r2SCAN+rVV10 predicts that orthorhombic K2MnS3 (Cmcm) has an average volume per atom of 24.6 Å3/atom. r2SCAN+U+rVV10 predicts that triclinic CsCdFe2Cl8 (P-1) has an electron effective mass along a of 9.7 m₀.